α-cristobalite SiO2(101) with 4.9 single silanols per nm², C atom (in C13H17HfO4; bonded to H, 2 C and Hf; C-C 1.41 to 1.42 Å, C-Hf 2.53 Å; one of 4 alike) of the adsorbed product of the step O-Hf(MeCp)2(OMe)* + O3 → O-Hf(MeCp)(OMe)(MeCpO3)* (earlier: Hf(MeCp)2Me(OMe) binds at O-H and loses Me as CH4), coverage 0.61 per nm² by PBEsol ΔSCF on r2SCAN+rVV10 geometries (remark: not checked against measurements; the product may have lower forms) => core-level C 1s binding-energy shift (relative to C bonded to H, 2 C and Hf in gaseous Hf(MeCp)2Me(OMe), 1.42, 1.42 and 2.50 Å from its heavy neighbours) 0.48 eV
(43-73) twin boundary of WC-structured TaN by r²SCAN (remark: not checked against measurements) => work of separation 4.23 J/m²
gaseous YCl2(SMe), name: dichloro(methanethiolato)yttrium by ωB97M-V//ωB97X-D3(BJ) => S 3p share of the orbital emptied by vertical ionization 82 %, Y 4d share of the orbital emptied by vertical ionization 8 %, H 1s share of the orbital emptied by vertical ionization 5 %, root-mean-square radius of the orbital emptied by vertical ionization 1.5 Å
substrate-free HfO2 film with a thickness of 12 cation layers, cut parallel to the (010) plane of the polar Pca21 crystal, polar axis c, bare by one-shot HSE06 on r2SCAN+rVV10 orbitals and geometries (remark: not checked against measurements; the k-mesh can miss a band edge) => electron affinity (from the bulk band edge, mean of both faces) 2.23 eV
reaction CH2C(O)O* + O* → CHC(O)O* + OH* on the Ru(10-15) surface by r2SCAN+rVV10//rev-vdW-DF2 (remark: the same calculation in rev-vdW-DF2 missed its lab check) => activation barrier from the separately adsorbed reactants 1.53 eV
the reaction CCHCHCHC* → CHCHC* + CHC* on Si-terminated Mo3Si(110) by RPBE//rev-vdW-DF2 => activation barrier from the adsorbed reactant 1.43 eV
layer of adsorbed SiH3 on Si-terminated C49 TiSi2(021) (lattice parameters a < c < b), 1.36 nm² cell by RPBE//rev-vdW-DF2 (remark: not checked against measurements; the surface itself rearranges) => mean formation energy per adsorbate (8.1 per nm², against SiH4(g) and H2(g)) 0.26 eV
Cu2O(100) with 5.6 bridging OH per nm² (a model of copper's native oxide), reaction C3H9OSi* + H2 → C3H10OSi + H* at a full inhibitor layer of (dimethylamino)trimethylsilane (bound by SiMe3(NMe2) + H* → SiC3H9* + C2H7N; 2.8 per nm²), 1.43 nm² cell by rev-vdW-DF2//r2SCAN+rVV10 (remark: r2SCAN+rVV10 missed its lab check on layers' densities and losses; the gaseous product is hardly bound there) => reaction energy (from the separated reactants to the adsorbed products) 0.62 eV
bond cleavage in isolated SiF2(NH2)⁻ giving SiF2⁻ + NH2 by ωB97M-V//ωB97X-D3(BJ) (remark: not checked against measurements) => dissociation energy at 0 K 4.00 eV
zinc-blende AlAs (F-43m), In on Al's site, neutral, 1e20 defects/cm³ by HSE06 (partly with r2SCAN force constants) + T-matrix and Boltzmann transport (remark: the same calculation in r2SCAN missed its lab check) => mean phonon-defect scattering rate from the mass change alone (0.5 THz) 0.023 ns⁻¹, mean phonon-defect scattering rate from the mass change alone (1 THz) 0.49 ns⁻¹, mean phonon-defect scattering rate from the mass change alone (1.5 THz) 4.6 ns⁻¹, mean phonon-defect scattering rate from the mass change alone (2 THz) 46 ns⁻¹, mean phonon-defect scattering rate from the mass change alone (3 THz) 42 ns⁻¹, mean phonon-defect scattering rate from the mass change alone (4 THz) 29 ns⁻¹
one In atom on free-standing graphene with a divacancy whose 4 rim atoms are replaced by O, where it lands by r2SCAN+rVV10 => Bader charge of In 0.86 e, shortest In-O distance 2.55 Å
fivefold site on the (100) surface of ScF3, reaction Sc* + 3 F* + 2 PMe3(g) → Sc vacancy + ScF3(PMe3)2(g) at a top Sc atom (originally bonded to 5 F), 1.62 nm² cell by RPBE//r2SCAN+rVV10 (remark: not checked against measurements; the vacancy's form may be peculiar to r2SCAN+rVV10) => overall reaction energy per atom removed 3.09 eV